Relaxed structures from a DFT study of interstitial Pt in InAl7N8 (Cm)

They can include metastable forms and reference structures, such as a clean host or a free molecule. Learned potentials proposed many of the starting structures, and made any amorphous part.

A periodic cell (Al28In4N32Pt), relaxed in DD-RSH-CAM with forces of up to 0.10 eV/Å left:
65
Lattice="-5.0701 6.3149 5.4776 5.0701 6.3149 -5.4776 -5.1002 6.3149 -5.4806" pbc="T T T"
Al -0.041 11.066 -8.094
N -0.733 9.488 -7.401
Al -2.61 9.505 -7.3
Al -2.525 12.667 -7.301
N -0.62 12.669 -7.263
Al -2.605 15.831 -7.297
In 5.003 6.356 -5.478
In 0.02 9.342 -5.459
N -3.192 9.558 -5.477
N -2.954 12.662 -5.475
N -3.193 15.767 -5.476
N -2.896 6.346 -5.393
N 2.56 6.357 -5.413
Al -5.103 9.528 -5.439
N 2.133 9.472 -5.429
In -5.061 12.668 -5.425
Al -5.104 15.809 -5.446
Al -1.056 6.337 -4.914
Al -2.478 11.082 -4.572
Al -2.48 14.24 -4.57
Al 2.68 7.954 -4.473
N -5.748 10.959 -4.491
N -0.607 11.145 -4.518
N -5.753 14.38 -4.502
N -5.58 8.077 -4.396
Al -2.789 8.093 -4.386
N -5.584 17.262 -4.402
N -0.946 7.991 -4.204
N -3.101 11.049 -2.777
Al -5.087 11.064 -2.759
Al 0.034 11.057 -2.775
Al -5.099 14.285 -2.772
N -3.099 14.269 -2.775
N 1.904 4.786 -2.715
N 1.909 7.92 -2.712
N -3.24 4.737 -2.566
Al -0.024 4.755 -2.625
Al -0.022 7.942 -2.627
Al -5.109 7.959 -2.613
N -3.238 7.96 -2.565
N -5.838 12.675 -2.139
Al -2.348 12.645 -1.98
N -0.51 12.66 -2.037
N -0.695 6.348 -1.905
N -5.796 9.544 -1.917
Al -7.664 12.669 -1.898
Al -2.477 3.162 -1.782
N -0.567 3.152 -1.762
Al -2.597 6.349 -1.759
Al -2.477 9.532 -1.784
N -0.567 9.547 -1.767
Pt -4.358 12.763 -0.736
N -2.942 9.554 0.047
In -5.051 9.657 0.026
Al -5.075 6.347 0.051
N -3.129 6.352 0.07
Al -2.517 4.759 0.961
N -5.679 7.861 0.963
Al -2.521 7.948 0.959
Al -2.394 11.071 1.002
Al -7.863 10.914 1.093
N -6.014 11.008 1.272
Al -5.043 7.953 2.706
N -3.164 4.754 2.756
N -3.17 7.951 2.755

A periodic cell (Al28In4N32Pt, charge -1, net moment 1 μB), relaxed in DD-RSH-CAM with forces of up to 0.13 eV/Å left:
65
Lattice="-5.0701 6.3149 5.4776 5.0701 6.3149 -5.4776 -5.1002 6.3149 -5.4806" pbc="T T T"
Al -0.058 11.003 -8.116
N -0.769 9.441 -7.449
Al -2.626 9.442 -7.334
Al -2.53 12.601 -7.339
N -0.632 12.601 -7.298
Al -2.624 15.762 -7.334
In 0.061 9.151 -5.526
N 2.195 9.437 -5.453
N -3.212 9.498 -5.515
N -2.926 12.601 -5.508
Al 0.002 12.601 -5.461
N -3.207 15.706 -5.511
N -2.922 6.288 -5.425
In -5.033 12.602 -5.424
Al -1.095 6.297 -4.897
Al -2.443 11.003 -4.623
N -0.572 11.041 -4.591
Al -2.446 14.196 -4.619
Al 2.668 7.889 -4.521
N -5.728 10.9 -4.498
N -5.73 14.305 -4.5
N -5.571 7.997 -4.435
Al -2.846 8.039 -4.405
N -5.57 17.206 -4.435
N -1.02 7.942 -4.173
N 1.889 4.726 -2.754
N 1.89 7.848 -2.753
Al -5.076 10.987 -2.75
N -3.072 10.98 -2.832
Al 0.023 10.986 -2.833
Al -5.081 14.219 -2.752
N -3.076 14.217 -2.827
N -3.261 4.678 -2.579
Al -0.038 4.698 -2.645
Al -5.132 7.886 -2.638
N -3.267 7.895 -2.573
Al -0.038 7.878 -2.643
N -5.853 12.602 -2.179
N -0.527 12.601 -2.103
N -5.837 9.45 -1.97
Al -2.37 12.596 -2.017
N -0.694 6.287 -1.9
Al -7.669 12.602 -1.924
Al -2.472 3.105 -1.812
N -0.562 3.088 -1.796
Al -2.601 6.287 -1.775
Al -2.471 9.466 -1.812
N -0.561 9.487 -1.79
Pt -4.398 12.61 -0.733
In -0.081 12.602 -0.063
Al -0.023 3.154 0.015
Al -0.018 9.422 0.017
N -2.882 9.455 0.025
In -5.011 9.729 -0.049
N -2.507 12.599 0.022
N -3.119 6.287 0.051
Al -2.501 4.702 0.944
N -5.644 7.845 0.888
Al -2.503 7.873 0.943
Al -2.397 10.998 0.959
Al -7.904 10.854 1.069
N -6.075 10.959 1.291
Al -5.047 7.9 2.645
N -3.177 4.693 2.73
N -3.177 7.881 2.729

A periodic cell (Al28In4N32Pt, charge -2, net moment 2 μB), relaxed in DD-RSH-CAM with forces of up to 0.26 eV/Å left:
65
Lattice="-5.0701 6.3149 5.4776 5.0701 6.3149 -5.4776 -5.1002 6.3149 -5.4806" pbc="T T T"
Al -0.075 10.997 -8.1
N -0.759 9.419 -7.439
Al -2.617 9.43 -7.334
Al -2.535 12.602 -7.335
N -0.647 12.602 -7.292
Al -2.617 15.773 -7.334
In 0.057 9.085 -5.512
N 2.199 9.434 -5.465
N -3.221 9.5 -5.529
N -2.922 12.602 -5.502
Al 0.005 12.602 -5.463
N -3.221 15.704 -5.529
N -2.928 6.287 -5.419
In -5.03 12.602 -5.421
Al -1.092 6.287 -4.759
Al -2.431 10.988 -4.63
N -0.559 11.03 -4.609
Al -2.43 14.216 -4.63
Al 2.661 7.873 -4.541
N -5.728 10.893 -4.516
N -5.728 14.312 -4.516
N -5.549 8.002 -4.426
Al -2.901 8.034 -4.404
N -5.549 17.202 -4.426
N -1.104 8.003 -4.114
N -3.071 10.956 -2.852
N -3.071 14.248 -2.852
N 1.906 4.72 -2.751
N 1.905 7.854 -2.751
Al -5.053 10.992 -2.771
Al 0.026 10.995 -2.845
Al -5.053 14.211 -2.771
Al -0.03 4.69 -2.653
Al -0.03 7.884 -2.653
N -3.292 4.692 -2.553
Al -5.146 7.891 -2.622
N -3.291 7.882 -2.553
N -5.802 12.602 -2.255
N -0.551 12.602 -2.146
N -5.829 9.47 -1.962
Al -2.42 12.602 -2.012
N -0.689 6.287 -1.904
Al -7.606 12.602 -1.913
Al -2.462 3.122 -1.83
N -0.55 3.078 -1.792
Al -2.609 6.287 -1.77
Al -2.462 9.452 -1.83
N -0.55 9.497 -1.791
Pt -4.401 12.602 -0.64
In -0.094 12.602 -0.094
Al -0.024 3.149 0.008
Al -0.024 9.426 0.008
N -2.871 9.456 0.013
In -5.013 9.804 -0.035
N -2.396 12.602 -0.021
N -3.114 6.287 0.056
Al -2.5 4.698 0.941
N -5.629 7.859 0.868
Al -2.5 7.876 0.941
Al -2.409 11.016 0.937
Al -7.971 10.855 1.074
N -6.173 10.885 1.364
Al -5.044 7.894 2.632
N -3.167 4.702 2.73
N -3.167 7.872 2.73

A periodic cell (Al28In4N32Pt, charge +2, net moment 2 μB), relaxed in DD-RSH-CAM with forces of up to 0.11 eV/Å left:
65
Lattice="-5.0701 6.3149 5.4776 5.0701 6.3149 -5.4776 -5.1002 6.3149 -5.4806" pbc="T T T"
Al -0.023 11.045 -8.244
Al -2.409 9.421 -7.894
N -0.641 9.438 -7.488
Al 2.43 9.443 -7.381
Al -2.525 12.584 -7.29
N -0.625 12.576 -7.286
Al -2.642 15.756 -7.281
Pt -4.053 9.636 -6.188
N -2.99 6.313 -5.459
In -5.097 6.368 -5.466
In -0.119 9.439 -5.47
In -5.105 12.522 -5.467
N -2.991 12.593 -5.454
Al -0.06 12.637 -5.468
N -3.203 15.76 -5.454
N 2.115 9.434 -5.449
N -2.684 9.428 -5.003
Al -2.575 14.204 -4.555
N -5.763 14.269 -4.5
N -5.761 17.246 -4.5
Al -2.414 7.688 -4.359
N -0.547 7.697 -4.429
Al 2.303 7.716 -4.42
N -5.99 10.998 -4.362
Al -2.416 11.206 -4.366
N -0.557 11.18 -4.427
N -6.003 7.853 -4.347
N 1.902 4.76 -2.855
Al -0.053 4.798 -2.804
Al -5.089 14.149 -2.769
N -3.201 4.699 -2.747
N -3.228 7.84 -2.683
Al -5.16 7.867 -2.701
Al -5.158 11.007 -2.707
N -3.223 11.04 -2.689
N -3.199 14.187 -2.744
Al -0.039 7.848 -2.644
N 1.832 7.829 -2.616
Al -0.037 11.046 -2.644
N -5.823 9.439 -1.952
N -0.751 6.274 -1.936
Al -2.541 9.441 -1.851
N -0.743 12.628 -1.934
N -0.663 3.146 -1.825
Al -2.636 6.255 -1.815
N -0.633 9.446 -1.816
Al -7.596 12.615 -1.819
N -5.695 12.615 -1.82
Al -2.63 12.629 -1.817
N -3.22 6.294 -0.021
In -5.08 9.441 -0.014
N -2.975 9.437 -0.02
Al -0.043 9.442 0.027
Al -5.131 12.561 -0.003
N -3.222 12.577 -0.024
Al -1.069 3.097 0.259
Al -2.529 7.82 0.822
Al -2.524 11.053 0.818
Al -7.653 11.006 0.916
N -5.777 7.769 0.993
N -5.787 11.12 0.974
Al -2.754 4.834 1.052
N -3.164 7.796 2.62
Al -5.102 7.803 2.7
N -3.235 4.737 2.856

A periodic cell (Al28In4N32Pt), relaxed in HSE06 with forces of up to 0.11 eV/Å left:
65
Lattice="-5.0701 6.3149 5.4776 5.0701 6.3149 -5.4776 -5.1002 6.3149 -5.4806" pbc="T T T"
Al 0.012 11.113 -8.254
Al -2.361 9.484 -7.466
N -0.521 9.502 -7.519
Al 2.488 9.511 -7.37
Al -2.493 12.635 -7.262
N -0.582 12.623 -7.242
Al -2.61 15.821 -7.236
Pt -4.371 9.624 -6.204
In -5.063 6.507 -5.454
In -0.074 9.514 -5.484
In -5.061 12.489 -5.462
Al -0.021 6.336 -5.447
N -2.957 6.397 -5.433
N -2.523 9.514 -5.42
N 2.183 9.502 -5.392
N -2.951 12.632 -5.43
Al -5.088 15.818 -5.43
N -3.144 15.824 -5.408
Al -2.408 7.913 -4.477
Al -2.405 11.112 -4.475
Al -2.534 14.234 -4.517
N -5.689 14.296 -4.525
N -5.691 17.336 -4.522
N -0.495 7.793 -4.401
Al 2.28 7.755 -4.384
N -0.491 11.233 -4.394
N -6.037 7.841 -4.203
N -6.038 11.155 -4.201
Al -0.01 4.814 -2.767
N 1.987 4.797 -2.776
Al -5.05 14.21 -2.781
N -3.184 4.794 -2.724
N -3.181 7.945 -2.719
N -3.176 11.077 -2.716
N -3.178 14.227 -2.722
Al -5.107 7.911 -2.625
Al -0.028 7.912 -2.611
N 1.845 7.896 -2.561
Al -5.104 11.099 -2.627
Al -0.025 11.115 -2.607
N -0.753 3.204 -2.13
N -0.719 6.332 -1.92
N -5.778 9.505 -1.903
N -0.71 12.703 -1.912
Al -2.596 6.348 -1.822
Al -2.511 9.509 -1.824
N -0.607 9.512 -1.782
Al -7.563 12.688 -1.788
N -5.652 12.705 -1.77
Al -2.59 12.673 -1.819
Al -5.09 6.372 0.038
N -3.18 6.402 -0.002
N -2.938 9.504 0.003
N -3.181 12.607 0
In -5.042 9.51 0.056
Al -1.045 3.177 0.574
Al -2.461 7.921 0.903
Al -2.464 11.084 0.906
N -5.732 7.805 0.99
Al -7.609 11.103 0.958
N -5.738 11.22 0.977
Al -2.786 4.936 1.092
Al -5.068 7.909 2.724
N -3.085 7.889 2.699
N -3.223 4.8 2.917

A periodic cell (Al28In4N32Pt), relaxed in DD-RSH-CAM with forces of up to 0.11 eV/Å left:
65
Lattice="-5.0701 6.3149 5.4776 5.0701 6.3149 -5.4776 -5.1002 6.3149 -5.4806" pbc="T T T"
Al 0.012 11.11 -8.251
Al -2.362 9.487 -7.459
N -0.525 9.503 -7.516
Al -2.493 12.634 -7.261
N -0.582 12.624 -7.242
Al -2.612 15.821 -7.238
Pt -4.373 9.606 -6.215
In -5.067 6.5 -5.454
In -0.081 9.513 -5.479
In -5.065 12.499 -5.461
Al -0.02 6.337 -5.445
N -2.958 6.397 -5.433
N -2.524 9.515 -5.415
N 2.189 9.503 -5.392
N -2.952 12.63 -5.43
Al -5.09 15.819 -5.428
N -3.144 15.824 -5.409
Al -2.409 7.913 -4.477
Al -2.405 11.111 -4.475
Al -2.532 14.231 -4.518
N -5.692 14.302 -4.519
N -5.694 17.333 -4.516
N -0.499 7.789 -4.401
Al 2.292 7.757 -4.383
N -0.494 11.235 -4.394
N -6.03 7.851 -4.207
N -6.031 11.149 -4.205
Al -0.014 4.813 -2.77
N 1.986 4.797 -2.774
Al -5.051 14.215 -2.777
N -3.185 4.794 -2.724
N -3.181 7.944 -2.716
N -3.176 11.077 -2.713
N -3.179 14.227 -2.723
Al -5.109 7.913 -2.626
Al -0.027 7.909 -2.615
N 1.845 7.895 -2.565
Al -5.107 11.098 -2.628
Al -0.024 11.116 -2.612
N -0.753 3.203 -2.137
Al -2.578 3.196 -1.897
N -0.719 6.33 -1.922
N -5.78 9.505 -1.906
N -0.711 12.701 -1.915
Al -2.595 6.348 -1.821
Al -2.509 9.509 -1.822
N -0.605 9.511 -1.784
Al -7.563 12.69 -1.786
N -5.652 12.704 -1.769
Al -2.59 12.673 -1.819
Al -5.088 6.371 0.04
N -3.177 6.401 0.002
N -2.938 9.505 0.004
N -3.179 12.61 0.003
In -5.046 9.51 0.054
Al -1.041 3.179 0.566
Al -2.463 7.925 0.907
Al -2.465 11.082 0.909
N -5.732 7.802 0.988
Al -7.606 11.105 0.958
N -5.738 11.223 0.977
Al -2.774 4.936 1.093
Al -5.073 7.907 2.72
N -3.086 7.892 2.702
N -3.223 4.802 2.914

A periodic cell (Al28In4N32Pt, charge +3, atomic moments summing to 0.9 μB), relaxed in r2SCAN with forces of up to 0.14 eV/Å left:
65
Lattice="-5.0701 6.3149 5.4776 5.0701 6.3149 -5.4776 -5.1002 6.3149 -5.4806" pbc="T T T"
Al -0.027 10.998 -8.208
Al 2.457 9.427 -7.471
N -0.725 9.446 -7.448
Al -2.628 9.488 -7.271
N -0.603 12.537 -7.255
Al -2.51 12.554 -7.286
Al -2.672 15.683 -7.247
In -5.085 6.348 -5.469
In -0.009 9.387 -5.515
N 2.196 9.425 -5.515
In -4.993 12.609 -5.461
N -2.887 12.588 -5.453
N -2.988 6.338 -5.392
Al -5.068 15.775 -5.391
N -3.122 15.762 -5.426
N -2.814 9.489 -5.318
Al -2.385 7.825 -4.46
Al 2.467 7.811 -4.473
Al -2.201 11.115 -4.541
N -0.307 11.158 -4.457
Al -2.507 14.183 -4.53
N -5.725 14.292 -4.474
N -5.726 17.271 -4.468
N -0.527 7.719 -4.423
N -5.732 8.063 -4.416
Pt -4.304 9.677 -3.768
N -2.887 10.923 -2.803
N -3.2 4.719 -2.731
Al -0.013 4.732 -2.739
N 1.897 4.723 -2.709
Al 0.043 7.815 -2.672
N 1.94 7.814 -2.678
N -3.121 7.869 -2.666
Al -6.011 11.157 -2.672
N -3.213 14.145 -2.75
Al -5.114 14.196 -2.74
Al -5.107 7.721 -2.624
Al 0.069 11.055 -2.643
N -5.757 9.431 -2.015
N -0.691 12.613 -1.956
N -0.691 3.144 -1.911
N -0.675 6.273 -1.923
Al -2.602 12.579 -1.853
Al -2.542 6.254 -1.801
Al -2.33 9.422 -1.766
N -0.428 9.437 -1.778
N -5.748 12.698 -1.751
Al -7.67 12.804 -1.704
Al -0.919 3.204 -0.103
Al -5.033 6.367 0.021
N -3.139 6.386 -0.004
In -4.999 9.49 -0.026
N -2.902 9.466 0.003
Al -5.051 12.576 0.042
N -3.106 12.593 0.01
Al -2.826 4.805 0.917
N -0.893 4.736 0.964
N -5.709 7.799 0.978
Al -2.494 7.908 0.969
Al -7.597 11.042 0.952
Al -2.499 11.022 0.966
N -5.726 11.137 0.991
Al -5.104 7.878 2.734
N -3.201 7.925 2.778
N -2.991 4.777 2.854

A periodic cell (Al28In4N32Pt, charge +1, atomic moments summing to 0.8 μB), relaxed in r2SCAN:
65
Lattice="-5.0701 6.3149 5.4776 5.0701 6.3149 -5.4776 -5.1002 6.3149 -5.4806" pbc="T T T"
Al -0.056 10.999 -8.115
N -0.768 9.426 -7.413
Al -2.65 9.417 -7.307
Al 2.56 9.42 -7.292
Al -2.559 12.603 -7.346
N -0.65 12.604 -7.3
Al -2.644 15.792 -7.296
In 0.008 9.301 -5.471
N 2.12 9.44 -5.451
N -3.23 9.455 -5.513
In -5.08 12.602 -5.476
N -2.972 12.593 -5.508
Al -0.049 12.595 -5.461
N -3.236 15.732 -5.506
Al -1.085 6.251 -5.244
N 2.481 6.302 -4.981
Al -2.524 10.972 -4.663
Al -2.525 14.211 -4.661
N -5.789 10.932 -4.475
N -0.657 11.088 -4.525
N -5.797 14.277 -4.485
Al -2.799 7.981 -4.433
Al 2.676 8.019 -4.374
N -5.607 8.051 -4.415
N -5.61 17.157 -4.421
N -0.935 7.833 -4.338
N -3.173 10.935 -2.879
N -3.169 14.242 -2.872
Al -0.011 10.985 -2.781
Al -5.136 14.23 -2.759
Al -0.073 4.71 -2.699
N 1.855 4.688 -2.695
Al -0.069 7.851 -2.701
N 1.858 7.895 -2.679
Al -5.124 10.993 -2.748
N -3.255 4.674 -2.604
Al -5.118 7.895 -2.635
N -3.247 7.887 -2.612
Al -2.431 12.571 -2.359
N -0.633 12.593 -2.034
N -0.732 6.281 -1.939
N -5.829 9.474 -1.93
Al -7.736 12.61 -1.913
N -5.818 12.61 -1.875
N -0.609 3.106 -1.805
Al -2.621 6.282 -1.796
Al -2.512 9.459 -1.825
N -0.61 9.458 -1.814
Pt -4.052 12.759 -0.693
Al -0.037 3.179 0.014
N -3.181 6.29 0.029
Al -0.042 9.395 0.006
N -2.959 9.467 0.014
In -5.066 9.563 0.015
N -8.066 12.592 0.022
In -0.16 12.605 0.005
Al -2.557 4.732 0.931
Al -2.565 7.854 0.925
N -5.731 7.782 0.955
Al -7.885 10.884 1.055
Al -2.399 10.889 1.081
N -6.02 11.009 1.151
N -3.197 4.715 2.733
Al -5.091 7.892 2.701
N -3.207 7.866 2.726
